Relaxed structures from a DFT study of K on Zn's site in Zn2SnO4 (P4122)

They can include metastable forms and reference structures, such as a clean host or a free molecule. Learned potentials proposed many of the starting structures, and made any amorphous part.

A periodic cell (KO160Sn40Zn79, charge -1), relaxed in r2SCAN:
280
Lattice="6.133 12.266 -8.6148 6.133 12.266 8.6148 12.266 -6.133 -8.6148" pbc="T T T"
O 18.063 7.665 -15.376
Zn 16.948 6.105 -15.111
O 16.819 3.199 -13.001
O 16.831 6.067 -12.97
O 16.805 9.328 -13.042
Sn 15.331 4.707 -12.913
O 13.824 6.074 -12.858
Zn 18.413 10.931 -12.914
O 13.839 9.341 -12.838
O 19.918 9.609 -12.692
Zn 16.855 7.701 -11.858
O 15.198 10.683 -10.85
Zn 13.646 -0.002 -10.768
Sn 13.697 3.063 -10.77
O 12.323 4.562 -10.82
O 15.182 4.553 -10.843
Zn 13.642 6.13 -10.765
Sn 13.707 9.192 -10.773
O 12.336 10.687 -10.841
Zn 19.784 12.288 -10.765
O 12.326 1.563 -10.72
O 15.191 1.576 -10.682
O 12.325 7.696 -10.715
O 15.199 7.708 -10.684
O 18.46 7.737 -10.699
Sn 19.827 9.268 -10.711
O 18.439 10.76 -10.731
O 18.455 13.849 -10.706
O 21.337 13.871 -10.677
Zn 10.703 4.578 -9.699
Zn 16.812 4.556 -9.661
Zn 10.717 10.683 -9.723
Zn 16.823 10.721 -9.657
Zn 12.225 -4.803 -8.677
O 13.829 0.051 -8.666
O 13.838 2.923 -8.7
O 13.829 6.192 -8.669
O 7.715 9.064 -8.698
O 13.84 9.059 -8.7
O 7.731 12.327 -8.683
O 13.857 12.318 -8.679
O 19.981 15.204 -8.699
O 10.699 0.069 -8.572
Zn 12.266 1.371 -8.62
Sn 15.325 1.424 -8.61
O 10.699 6.19 -8.568
O 16.828 6.194 -8.554
Zn 12.262 7.511 -8.617
Zn 18.389 7.524 -8.615
Sn 9.199 7.566 -8.618
Sn 15.33 7.566 -8.613
O 10.752 12.3 -8.649
O 19.971 12.346 -8.645
Zn 12.286 13.631 -8.617
Zn 18.404 13.65 -8.612
Sn 15.342 13.707 -8.613
Sn 21.474 13.708 -8.611
O 10.684 2.93 -8.541
O 10.689 9.056 -8.536
O 16.81 9.063 -8.516
O 16.837 12.338 -8.537
O 16.831 15.201 -8.528
Zn 13.826 -1.576 -7.531
Zn 7.686 4.57 -7.545
Zn 13.817 4.57 -7.548
Zn 7.701 10.724 -7.525
Zn 13.819 10.708 -7.546
Zn 19.96 10.732 -7.521
Zn 19.953 16.849 -7.547
O 9.605 13.784 -6.688
O 9.342 1.577 -6.552
O 9.346 7.697 -6.552
Sn 10.751 -3.047 -6.524
Zn 10.899 0 -6.468
O 12.204 1.574 -6.528
O 15.467 1.579 -6.542
Sn 10.831 3.069 -6.474
Zn 10.887 6.136 -6.464
Zn 17.022 6.134 -6.462
O 6.079 7.694 -6.515
O 12.202 7.706 -6.525
O 15.467 7.711 -6.541
O 18.337 7.701 -6.512
Sn 4.713 9.199 -6.463
Sn 10.822 9.207 -6.463
Sn 16.962 9.201 -6.452
Zn 10.924 12.278 -6.466
Zn 17.029 12.274 -6.454
O 15.496 13.847 -6.541
O 18.352 13.839 -6.508
O 12.297 13.857 -6.532
O 21.613 13.853 -6.539
Sn 10.883 15.34 -6.491
Sn 16.978 15.336 -6.459
Zn 17.017 18.39 -6.457
O 12.184 -1.582 -6.435
O 9.306 -1.54 -6.384
O 9.335 4.55 -6.388
O 12.203 4.57 -6.418
O 15.465 4.557 -6.385
O 6.071 10.7 -6.405
O 12.201 10.708 -6.414
O 15.467 10.688 -6.38
O 18.337 10.701 -6.398
O 15.476 16.817 -6.371
O 18.348 16.835 -6.399
O 21.601 16.82 -6.373
O 12.225 16.855 -6.401
O 9.326 10.667 -6.341
Zn 7.7 1.543 -5.394
Zn 13.819 1.595 -5.394
Zn 7.7 7.66 -5.391
Zn 13.816 7.699 -5.392
K 7.661 13.796 -5.382
Zn 13.858 13.832 -5.379
Zn 19.968 13.825 -5.387
Zn 19.923 19.96 -5.375
O 10.71 -0.06 -4.363
O 4.556 3.205 -4.395
O 10.691 3.198 -4.404
O 16.813 3.216 -4.389
O 4.566 6.072 -4.361
O 10.692 6.063 -4.37
O 16.828 6.08 -4.363
O 10.721 9.302 -4.389
O 16.816 9.34 -4.385
O 16.831 12.207 -4.359
O 10.681 15.48 -4.399
O 16.826 15.474 -4.387
O 16.832 18.337 -4.352
O 10.726 18.36 -4.358
Zn 6.139 -1.38 -4.314
Sn 9.211 -1.442 -4.306
O 7.71 -0.066 -4.254
Zn 6.134 4.75 -4.309
Sn 9.198 4.684 -4.316
Sn 15.323 4.713 -4.319
Zn 12.261 4.758 -4.315
O 7.699 6.046 -4.261
O 13.821 6.083 -4.268
Zn 6.107 10.814 -4.267
Sn 15.325 10.835 -4.315
Zn 12.258 10.905 -4.31
Zn 18.398 10.89 -4.303
O 10.679 12.186 -4.337
O 13.832 12.213 -4.257
O 19.966 12.209 -4.258
Sn 9.209 17.018 -4.274
Zn 12.265 17.014 -4.302
Sn 15.332 16.966 -4.303
Zn 18.399 17.022 -4.303
O 13.859 0.035 -4.236
O 7.717 3.186 -4.233
O 13.83 3.231 -4.23
O 7.741 9.217 -4.185
O 13.832 9.346 -4.239
O 19.974 9.337 -4.222
Sn 9.217 10.749 -4.242
O 13.851 15.475 -4.218
O 19.982 15.471 -4.223
O 13.833 18.338 -4.246
O 7.666 11.931 -4.003
Zn 4.592 1.557 -3.246
Zn 10.718 1.561 -3.236
Zn 4.58 7.681 -3.218
Zn 10.686 7.663 -3.217
Zn 16.825 7.694 -3.223
Zn 10.697 13.829 -3.24
Zn 16.843 13.827 -3.235
Zn 10.711 19.972 -3.229
Zn 16.843 19.958 -3.233
O 15.178 4.559 -2.256
O 15.173 10.698 -2.255
Zn 7.517 -0.009 -2.155
Sn 7.572 3.056 -2.162
Sn 13.695 3.075 -2.157
O 9.067 4.539 -2.246
O 2.927 4.565 -2.244
O 6.202 4.559 -2.225
O 12.315 4.569 -2.217
Zn 7.515 6.118 -2.152
Zn 13.627 6.136 -2.166
Sn 13.679 9.199 -2.17
O 9.117 10.564 -2.166
O 12.323 10.707 -2.212
O 18.459 10.703 -2.212
Zn 13.638 12.267 -2.159
Sn 13.697 15.329 -2.153
O 12.334 16.834 -2.202
O 15.193 16.82 -2.234
O 9.096 16.89 -2.177
Zn 13.642 18.4 -2.155
Sn 13.7 21.466 -2.154
O 2.932 1.58 -2.111
O 6.209 1.556 -2.121
O 9.075 1.573 -2.072
O 6.183 7.663 -2.077
O 12.307 7.696 -2.11
O 15.161 7.709 -2.098
O 18.457 7.701 -2.104
Sn 7.563 9.167 -2.129
Sn 19.836 9.204 -2.145
O 6.157 10.627 -2.124
Zn 7.468 12.234 -2.089
O 12.322 13.834 -2.104
O 15.196 13.846 -2.074
O 9.055 13.892 -2.063
O 12.326 19.968 -2.097
O 15.194 19.975 -2.073
O 9.051 7.652 -2.047
Zn 4.583 4.586 -1.093
Zn 10.704 4.577 -1.084
Zn 16.823 4.551 -1.111
Zn 10.731 10.687 -1.05
Zn 16.821 10.728 -1.104
Zn 10.727 16.848 -1.058
Sn 3.13 1.427 -0.055
O 1.622 2.92 -0.09
O 7.731 2.928 -0.095
O 13.794 6.188 -0.073
O 7.699 9.027 -0.053
O 13.787 9.061 -0.106
O 13.828 12.326 -0.059
O 13.842 15.19 -0.084
O 13.833 18.456 -0.056
O 4.622 2.956 0.026
O 7.693 6.171 -0.041
O 16.753 6.159 -0.025
Zn 6.13 7.495 0.015
Sn 9.191 7.545 0.016
Zn 12.248 7.517 -0.001
Sn 15.295 7.568 -0.021
O 16.698 9.118 0.015
O 7.698 12.33 -0.048
Zn 12.265 13.64 -0.003
Sn 9.206 13.704 -0.009
Sn 15.331 13.697 -0.005
O 7.715 15.202 -0.04
Zn 12.272 19.78 0.004
O 4.56 6.188 0.058
O 10.694 6.177 0.065
O 4.539 9.048 0.099
O 10.682 9.038 0.102
O 10.7 12.324 0.058
O 10.701 15.192 0.091
O 10.71 18.468 0.071
O 10.695 21.327 0.083
Zn 7.7 4.559 1.076
Zn 7.681 10.694 1.065
Zn 13.806 10.697 1.059
O 15.35 7.744 2.035
O 6.062 7.694 2.112
O 9.326 7.697 2.085
O 12.179 7.689 2.112
Zn 10.886 12.261 2.15
O 9.34 13.839 2.068
O 12.21 13.825 2.102
Zn 4.74 6.125 2.154
Sn 4.694 9.197 2.16
Sn 10.819 9.191 2.161
O 6.069 10.698 2.206
O 9.327 10.682 2.233
O 12.196 10.691 2.204
Sn 10.837 15.326 2.154
O 9.344 16.82 2.241
O 12.208 16.828 2.206
Zn 10.893 18.4 2.157
O 3.21 4.544 2.25
Zn 7.68 7.684 3.234
Zn 7.694 13.824 3.225
O 10.68 9.336 4.227
O 10.699 12.2 4.245
Sn 9.194 10.831 4.301
Zn 6.127 10.892 4.306
Sn 9.197 16.965 4.308
O 7.704 9.336 4.388
O 7.695 12.207 4.358
O 6.192 10.698 6.399
O 9.06 10.681 6.365
Zn 7.517 12.261 6.461

A periodic cell (KO64Sn16Zn31, charge -1), relaxed in HSE06 with forces of up to 0.13 eV/Å left:
112
Lattice="6.133 6.133 -8.6148 6.133 -6.133 -8.6148 -6.133 6.133 -8.6148" pbc="T T T"
Zn 4.685 6.108 -23.724
O 4.549 3.197 -21.637
O 4.554 6.058 -21.586
Zn 6.11 4.687 -21.512
O 7.744 3.113 -21.43
O 2.926 4.556 -19.48
Sn 7.566 3.047 -19.379
O 6.176 4.511 -19.387
O 2.936 1.587 -19.325
O 6.197 1.559 -19.341
O 9.05 1.554 -19.293
O 2.932 7.721 -19.292
Zn 4.569 4.581 -18.3
O 1.607 0.072 -17.291
O 7.693 0.062 -17.281
Sn 3.122 1.44 -17.277
O 1.625 2.93 -17.327
O 7.688 2.918 -17.324
O 1.577 6.207 -17.28
O 1.59 9.066 -17.325
O 10.645 0.039 -17.233
O 4.595 0.056 -17.241
Zn 6.142 1.38 -17.229
Sn 9.181 1.431 -17.242
O 4.591 2.96 -17.181
O 4.562 6.216 -17.183
Sn 3.069 7.576 -17.232
Zn 7.681 4.564 -16.183
Zn 1.56 4.569 -16.148
O -0.334 1.54 -15.359
O 3.456 1.532 -15.304
O 9.248 1.609 -15.193
O 3.214 7.711 -15.178
Zn 4.776 0.016 -15.082
O 6.121 1.593 -15.13
Sn 4.736 3.078 -15.104
O -0.091 4.546 -15.058
Zn -1.375 6.129 -15.089
Zn 4.743 6.138 -15.08
O -0.074 7.702 -15.14
Sn -1.437 9.196 -15.085
O 3.195 -1.606 -14.956
O 6.054 -1.565 -15.019
O 9.333 -1.586 -14.981
O 3.21 4.542 -14.979
O 6.074 4.587 -15.031
O -0.076 10.687 -15.034
K 1.53 1.526 -14.007
Zn 7.689 1.557 -13.991
Zn 1.56 7.687 -14.016
O 4.585 -2.959 -13.009
O -1.603 3.192 -13.047
O 4.543 3.208 -13.026
O -1.566 6.054 -12.985
O 4.586 6.073 -12.974
Sn 3.087 -1.511 -12.874
Zn 6.13 -1.375 -12.915
Sn 9.198 -1.438 -12.919
O 4.548 -0.09 -12.947
O 7.704 -0.074 -12.865
Sn 3.077 4.733 -12.901
Zn 6.139 4.744 -12.924
Zn 0.016 4.772 -12.923
O 1.594 6.12 -12.875
O 7.723 -2.931 -12.829
O 7.712 3.21 -12.828
O 1.532 3.452 -12.702
O 1.543 -0.333 -12.646
Zn -1.542 1.561 -11.855
Zn 4.569 1.56 -11.855
Zn -1.535 7.678 -11.854
Zn 4.565 7.679 -11.819
O -3.202 4.544 -10.872
Sn 7.581 -3.065 -10.763
O 2.973 -1.678 -10.819
O 6.22 -1.572 -10.814
Zn 7.521 0.001 -10.768
Sn 7.577 3.067 -10.772
O 0.057 4.593 -10.764
O 2.96 4.589 -10.825
O 6.218 4.561 -10.821
Zn 1.38 6.141 -10.778
O 6.214 -4.561 -10.716
Zn 1.35 -0.029 -10.726
O 0.074 1.605 -10.712
O 2.931 1.624 -10.674
O 6.209 1.575 -10.725
Sn 1.44 3.121 -10.728
Zn 4.583 -1.55 -9.696
Zn -1.56 4.572 -9.696
Zn 4.582 4.566 -9.706
Zn 6.105 -4.786 -8.664
O 1.575 0.079 -8.674
O 1.588 2.937 -8.678
O 4.457 -3.16 -8.574
O 4.563 0.084 -8.574
Zn -0.004 1.398 -8.62
Sn 3.071 1.447 -8.625
Zn 6.136 1.385 -8.622
O -1.589 2.933 -8.518
O 4.557 2.926 -8.525
Zn -4.57 4.59 -7.532
Zn 1.546 4.598 -7.535
O 3.203 1.589 -6.56
Sn 4.621 -3.049 -6.517
O -0.069 1.582 -6.518
Sn -1.444 3.071 -6.46
O 3.177 -1.552 -6.377
Zn 1.554 1.554 -5.387
Sn 3.071 -1.445 -4.315
O 1.582 -0.069 -4.257
Zn 1.401 -0.005 -2.153

A periodic cell (KO64Sn16Zn31, net moment 1 μB), relaxed in HSE06 with forces of up to 0.16 eV/Å left:
112
Lattice="6.133 6.133 -8.6148 6.133 -6.133 -8.6148 -6.133 6.133 -8.6148" pbc="T T T"
O 4.56 3.199 -21.632
O 4.565 6.066 -21.612
Sn 3.076 4.69 -21.527
Zn 6.125 4.68 -21.508
O 7.743 3.121 -21.423
O 2.938 4.556 -19.479
Sn 7.573 3.056 -19.378
O 6.182 4.519 -19.386
O 2.944 1.581 -19.317
O 6.209 1.561 -19.324
O 9.062 1.554 -19.282
O 2.936 7.719 -19.293
Zn 4.577 4.579 -18.288
O 1.589 0.086 -17.291
O 7.703 0.059 -17.264
Sn 3.117 1.437 -17.263
O 1.595 2.909 -17.334
O 7.706 2.928 -17.318
O 1.577 6.204 -17.279
O 1.589 9.067 -17.325
O 4.59 0.055 -17.227
O 10.674 0.076 -17.189
Zn 6.131 1.373 -17.224
Sn 9.16 1.439 -17.24
O 4.582 2.954 -17.17
O 4.562 6.218 -17.183
Zn 0.008 7.52 -17.239
Sn 3.067 7.577 -17.23
Zn 1.573 4.568 -16.162
Zn 7.639 4.592 -16.191
O -0.358 1.49 -15.45
O 3.421 1.534 -15.277
O 9.285 1.603 -15.184
O 3.213 7.711 -15.176
Zn 10.735 -0.092 -15.092
Zn 4.76 0.016 -15.068
O 6.118 1.593 -15.13
Sn 4.722 3.071 -15.094
O -0.095 4.501 -15.064
Zn -1.359 6.144 -15.077
Zn 4.738 6.14 -15.081
O -0.06 7.699 -15.134
Sn -1.429 9.183 -15.075
O 3.186 -1.604 -14.955
O 6.048 -1.564 -15.016
O 3.2 4.535 -14.973
O 6.06 4.586 -15.026
O -0.09 10.702 -15.038
K 1.418 1.534 -14.043
Zn 7.675 1.558 -13.977
Zn 1.572 7.686 -14.005
O -1.601 3.175 -13.083
O 4.578 -2.951 -13.014
O 4.551 3.213 -13.019
O -1.553 6.044 -12.984
O 4.585 6.07 -12.974
Sn 3.086 -1.502 -12.872
Zn 6.136 -1.373 -12.919
O 4.554 -0.091 -12.942
O 7.718 -0.076 -12.867
Sn -3.06 4.696 -12.917
Sn 3.081 4.726 -12.893
Zn 6.14 4.746 -12.923
Zn 0.028 4.764 -12.914
O 1.594 6.11 -12.869
O 7.737 -2.927 -12.833
O 7.726 3.214 -12.823
O 1.551 -0.308 -12.656
O 1.547 3.433 -12.698
Zn 4.567 1.561 -11.857
Zn 4.555 7.685 -11.851
Zn -1.549 1.555 -11.842
Zn -1.524 7.676 -11.845
O -3.191 4.54 -10.87
O 6.223 -4.556 -10.762
Sn 7.603 -3.061 -10.778
O 2.985 -1.681 -10.815
O 6.232 -1.574 -10.818
Zn 7.524 0.006 -10.768
Sn 7.581 3.063 -10.768
O 0.064 4.593 -10.764
O 2.975 4.599 -10.808
O 6.226 4.57 -10.813
Zn 1.383 6.139 -10.778
Zn 1.346 -0.015 -10.731
O 0.074 1.612 -10.718
O 2.939 1.63 -10.662
O 6.208 1.577 -10.723
Sn 1.452 3.121 -10.724
Zn 4.598 -1.534 -9.712
Zn 4.6 4.55 -9.703
Zn -1.55 4.57 -9.682
Zn 6.093 -4.748 -8.789
O 1.572 0.089 -8.68
O 1.592 2.931 -8.678
O 4.497 -3.192 -8.561
O 4.57 0.074 -8.56
Zn -0.007 1.407 -8.618
Sn 3.078 1.443 -8.618
O -1.59 2.929 -8.515
O 4.562 2.929 -8.514
Zn -4.572 4.59 -7.538
Zn 1.528 4.579 -7.53
O 3.214 1.582 -6.555
Sn 4.555 -2.995 -6.526
O -0.07 1.583 -6.515
Sn -1.449 3.072 -6.461
O 3.146 -1.529 -6.381
O 3.191 4.53 -6.364
Zn 1.554 1.556 -5.39
O 1.586 -0.067 -4.256
Zn 1.426 -0.008 -2.16

A periodic cell (KO64Sn16Zn31, charge +1), relaxed in HSE06 with forces of up to 0.22 eV/Å left:
112
Lattice="6.133 6.133 -8.6148 6.133 -6.133 -8.6148 -6.133 6.133 -8.6148" pbc="T T T"
Zn 4.642 6.092 -23.727
O 6.056 4.564 -23.628
O 4.575 3.213 -21.635
O 4.572 6.056 -21.603
Zn 6.095 4.633 -21.507
Sn 3.064 4.698 -21.526
O 7.731 3.12 -21.428
O 2.936 4.557 -19.479
Sn 7.571 3.047 -19.372
O 6.177 4.515 -19.4
O 2.942 1.585 -19.32
O 6.203 1.557 -19.329
O 9.057 1.564 -19.293
O 2.937 7.72 -19.293
Zn 4.567 4.584 -18.288
O 1.589 0.086 -17.285
O 7.7 0.065 -17.28
Sn 3.113 1.442 -17.271
O 1.602 2.917 -17.327
O 7.694 2.926 -17.324
O 1.579 6.207 -17.28
O 1.59 9.066 -17.329
O 4.592 0.057 -17.233
O 10.653 0.053 -17.232
Zn 6.14 1.385 -17.225
Sn 9.174 1.443 -17.244
O 4.584 2.954 -17.173
O 4.566 6.217 -17.181
Sn 3.071 7.579 -17.23
Zn 1.563 4.574 -16.153
Zn 7.669 4.576 -16.174
O -0.349 1.51 -15.398
O 3.448 1.519 -15.29
O 9.257 1.603 -15.193
O 3.213 7.712 -15.175
Zn 4.762 0.009 -15.082
O 6.116 1.588 -15.138
Sn 4.728 3.078 -15.097
O -0.092 4.53 -15.053
Zn -1.374 6.132 -15.097
Zn 4.747 6.143 -15.086
O -0.07 7.7 -15.139
Sn -1.433 9.187 -15.095
O 3.191 -1.608 -14.952
O 6.049 -1.553 -15.018
O 9.346 -1.573 -14.978
O 3.203 4.535 -14.972
O 6.067 4.587 -15.022
K 1.487 1.529 -13.991
Zn 7.681 1.564 -13.986
Zn 1.562 7.684 -14.026
O -1.595 3.188 -13.059
O 4.59 -2.961 -13.014
O 4.534 3.211 -13.021
O -1.545 6.039 -12.978
O 4.59 6.076 -12.975
Sn 3.098 -1.535 -12.878
Zn 6.133 -1.373 -12.916
O 4.529 -0.091 -12.945
O 7.706 -0.073 -12.868
Sn 3.088 4.738 -12.904
Zn 6.146 4.744 -12.924
Zn 0.011 4.761 -12.919
O 1.584 6.115 -12.873
O 7.736 -2.928 -12.831
O 7.716 3.213 -12.828
O 1.516 3.474 -12.703
O 1.507 -0.364 -12.645
Zn 4.577 1.564 -11.85
Zn -1.544 1.561 -11.845
Zn -1.532 7.673 -11.846
Zn 4.571 7.68 -11.828
O -3.195 4.545 -10.873
Sn 7.596 -3.062 -10.768
O 2.962 -1.656 -10.819
O 6.224 -1.575 -10.826
Zn 7.522 0.004 -10.763
Sn 7.581 3.067 -10.774
O 0.053 4.598 -10.775
O 2.958 4.593 -10.829
O 6.221 4.566 -10.827
Zn 1.39 6.142 -10.774
O 6.218 -4.567 -10.711
Zn 1.371 -0.031 -10.704
O 0.089 1.597 -10.721
O 2.918 1.614 -10.681
O 6.209 1.576 -10.725
Sn 1.444 3.123 -10.718
Zn 4.594 -1.54 -9.702
Zn -1.567 4.568 -9.689
Zn 4.594 4.565 -9.715
Zn 6.098 -4.753 -8.702
O 1.574 0.085 -8.676
O 1.594 2.937 -8.68
O 4.478 -3.17 -8.578
O 4.563 0.085 -8.575
Zn -0.008 1.407 -8.616
Zn 6.141 1.386 -8.625
Sn 3.079 1.453 -8.619
O -1.584 2.932 -8.52
O 4.558 2.934 -8.528
Zn -4.57 4.585 -7.541
Zn 1.541 4.595 -7.534
O 3.211 1.589 -6.554
Sn 4.6 -3.036 -6.522
O -0.062 1.585 -6.52
Sn -1.442 3.066 -6.467
O 3.173 -1.543 -6.377
Zn 1.555 1.555 -5.389
Sn 3.07 -1.453 -4.312
O 1.594 -0.066 -4.255
Zn 1.419 -0.014 -2.154

A periodic cell (KO64Sn16Zn31, charge +1, net moment 2 μB), relaxed in HSE06 with forces of up to 0.17 eV/Å left:
112
Lattice="6.133 6.133 -8.6148 6.133 -6.133 -8.6148 -6.133 6.133 -8.6148" pbc="T T T"
O 6.051 4.56 -23.627
O 4.546 3.192 -21.637
O 4.566 6.045 -21.6
Zn 6.051 4.576 -21.515
O 7.726 3.157 -21.431
O 2.938 4.559 -19.483
Sn 7.589 3.038 -19.377
O 6.212 4.552 -19.447
O 2.942 1.589 -19.321
O 6.209 1.58 -19.336
O 9.075 1.572 -19.281
O 2.934 7.718 -19.296
Zn 4.556 4.601 -18.295
O 1.594 0.084 -17.284
O 7.714 0.073 -17.275
Sn 3.118 1.446 -17.271
O 1.59 2.915 -17.34
O 7.703 2.944 -17.329
O 1.579 6.202 -17.282
O 1.589 9.065 -17.323
O 4.59 0.062 -17.233
O 10.694 0.085 -17.183
Zn 6.133 1.378 -17.225
Sn 9.169 1.455 -17.234
O 4.593 2.972 -17.195
O 4.572 6.224 -17.193
Zn 0.011 7.519 -17.24
Sn 3.067 7.576 -17.235
Zn 1.575 4.571 -16.16
Zn 7.653 4.588 -16.16
O -0.341 1.478 -15.432
O 3.419 1.548 -15.291
O 9.286 1.6 -15.187
O 3.215 7.716 -15.178
Zn 10.736 -0.083 -15.084
Zn 4.756 0.026 -15.086
O 6.114 1.596 -15.138
Sn 4.722 3.082 -15.105
O -0.086 4.498 -15.062
Zn -1.359 6.137 -15.078
Zn 4.744 6.141 -15.081
O -0.066 7.703 -15.136
Sn -1.438 9.184 -15.091
O 6.036 -1.552 -15.011
O 9.322 -1.593 -14.98
O 3.204 4.544 -14.979
O 6.062 4.585 -15.025
O 3.175 -1.605 -14.929
K 1.47 1.49 -14.01
Zn 7.673 1.572 -13.983
Zn 1.569 7.673 -14.026
O -1.595 3.168 -13.077
O 4.599 -2.98 -13.012
O 4.545 3.205 -13.026
O -1.549 6.039 -12.988
O 4.591 6.066 -12.979
Sn 3.133 -1.568 -12.871
Zn 6.137 -1.36 -12.926
Sn 9.181 -1.438 -12.915
O 4.494 -0.086 -12.94
O 7.702 -0.064 -12.871
Sn -3.058 4.693 -12.915
Sn 3.087 4.731 -12.899
Zn 6.144 4.744 -12.924
Zn 0.031 4.762 -12.917
O 1.6 6.122 -12.866
O 7.725 -2.927 -12.84
O 7.722 3.215 -12.826
O 1.554 3.428 -12.703
O 1.467 -0.358 -12.62
Zn -1.55 1.553 -11.841
Zn 4.573 1.578 -11.845
Zn -1.536 7.654 -11.848
Zn 4.584 7.652 -11.84
O -3.192 4.539 -10.868
Sn 7.595 -3.055 -10.784
O 2.955 -1.639 -10.828
O 6.217 -1.572 -10.832
Zn 7.519 0.008 -10.765
Sn 7.579 3.064 -10.768
O 0.066 4.594 -10.766
O 2.974 4.599 -10.807
O 6.23 4.57 -10.813
Zn 1.382 6.137 -10.778
O 6.228 -4.56 -10.741
O 0.088 1.595 -10.726
O 2.917 1.595 -10.672
O 6.206 1.576 -10.724
Sn 1.448 3.122 -10.723
Zn 1.374 -0.002 -10.639
Zn 4.603 -1.529 -9.698
Zn -1.554 4.575 -9.692
Zn 4.607 4.552 -9.716
Zn 6.122 -4.751 -8.764
O 1.591 2.94 -8.677
O 4.497 -3.179 -8.564
O 1.575 0.092 -8.646
O 4.564 0.083 -8.563
Zn -0.007 1.423 -8.611
Sn 3.077 1.457 -8.614
O -1.589 2.935 -8.522
O 4.559 2.939 -8.524
Zn -4.576 4.582 -7.546
Zn 1.522 4.592 -7.535
O 3.212 1.59 -6.555
Sn 4.569 -2.999 -6.52
O -0.067 1.585 -6.518
Sn -1.439 3.066 -6.475
O 3.159 -1.531 -6.377
Zn 1.552 1.546 -5.388
O 1.591 -0.07 -4.255
Zn 1.431 -0.012 -2.164

A periodic cell (KO64Sn16Zn31, net moment 1 μB), relaxed in DD-RSH-CAM:
112
Lattice="6.133 6.133 -8.6148 6.133 -6.133 -8.6148 -6.133 6.133 -8.6148" pbc="T T T"
Zn 4.672 6.123 -23.731
O 4.517 3.184 -21.656
O 4.556 6.025 -21.584
Zn 6.019 4.576 -21.52
O 7.742 3.174 -21.423
O 2.928 4.55 -19.503
O 6.214 1.583 -19.359
Sn 7.578 3.043 -19.374
O 6.228 4.548 -19.441
O 2.933 1.597 -19.315
O 9.058 1.59 -19.294
O 2.932 7.728 -19.286
Zn 4.568 4.595 -18.31
O 1.633 2.937 -17.351
O 1.616 0.088 -17.284
O 7.701 0.098 -17.294
Sn 3.118 1.458 -17.28
O 7.698 2.937 -17.346
O 1.585 6.225 -17.284
O 1.598 9.065 -17.337
O 4.588 0.082 -17.244
O 10.643 0.071 -17.237
Zn 6.139 1.4 -17.235
Sn 9.186 1.454 -17.244
O 4.591 2.969 -17.184
O 4.565 6.239 -17.198
Sn 3.07 7.585 -17.238
Zn 1.555 4.574 -16.152
Zn 7.681 4.568 -16.148
O -0.322 1.555 -15.341
O 3.433 1.553 -15.314
O 9.252 1.619 -15.209
O 3.215 7.73 -15.193
Zn 4.76 0.026 -15.1
O 6.096 1.599 -15.136
Sn 4.72 3.08 -15.11
O -0.107 4.55 -15.062
Zn -1.388 6.134 -15.088
Zn 4.736 6.136 -15.084
O -0.093 7.722 -15.139
Sn -1.457 9.203 -15.1
O 6.031 -1.563 -15.027
O 9.331 -1.583 -14.98
O 3.214 4.543 -14.975
O 6.053 4.577 -15.029
O -0.09 10.684 -15.012
O 3.188 -1.619 -14.922
K 1.531 1.447 -13.962
Zn 7.681 1.569 -14.003
Zn 1.553 7.678 -14.027
O -1.612 3.19 -13.06
O 4.528 3.2 -13.041
O -1.569 6.034 -12.987
O 4.581 6.043 -12.978
Sn 3.169 -1.6 -12.876
Zn 6.155 -1.377 -12.934
Sn 9.18 -1.44 -12.933
O 4.507 -0.113 -12.947
O 7.706 -0.078 -12.876
Sn -3.059 4.679 -12.929
Sn 3.074 4.719 -12.91
Zn 6.143 4.729 -12.925
Zn 0.019 4.758 -12.935
O 1.603 6.111 -12.878
O 7.724 -2.923 -12.827
O 7.721 3.214 -12.818
O 1.543 3.431 -12.712
O 1.51 -0.378 -12.607
Zn -1.547 1.556 -11.861
Zn -1.548 7.653 -11.856
Zn 4.578 1.566 -11.847
Zn 4.599 7.629 -11.813
O 2.94 -1.629 -10.856
O -3.203 4.535 -10.884
Sn 7.585 -3.061 -10.772
O 6.224 -1.574 -10.833
Zn 7.53 0.005 -10.769
Sn 7.584 3.067 -10.774
O 0.075 4.592 -10.774
O 2.958 4.58 -10.844
O 6.235 4.557 -10.822
Zn 1.392 6.143 -10.783
O 6.238 -4.558 -10.711
O 0.102 1.599 -10.726
O 2.906 1.602 -10.668
O 6.222 1.582 -10.727
Sn 1.447 3.127 -10.74
Zn 1.359 -0.011 -10.599
Zn 4.596 -1.532 -9.688
Zn -1.554 4.592 -9.708
Zn 4.587 4.588 -9.715
Zn 6.117 -4.772 -8.655
O 1.592 2.943 -8.702
O 4.448 -3.147 -8.568
O 1.581 0.107 -8.623
O 4.552 0.112 -8.579
Zn -0.007 1.434 -8.61
Zn 6.139 1.399 -8.624
Sn 3.072 1.473 -8.619
O -1.594 2.939 -8.518
O 4.545 2.937 -8.523
Zn 1.54 4.617 -7.552
Zn -4.584 4.586 -7.547
O 3.204 1.606 -6.573
Sn 4.624 -3.048 -6.517
O -0.081 1.586 -6.524
Sn -1.438 3.064 -6.483
O 3.185 -1.563 -6.365
Zn 1.551 1.544 -5.386
O -1.522 3.132 -4.413
O 1.592 -0.087 -4.261
Zn 1.418 -0.007 -2.156
